| formula | symmetry | case | method | near-Fermi-level density of states (DOS, window half-width ≈ 0.2 eV) [states/eV per atom] |
|---|---|---|---|---|
| RuIr | P4/mmm | (110) surface, 9.5 Å film | DFT-LDA | 1.189 |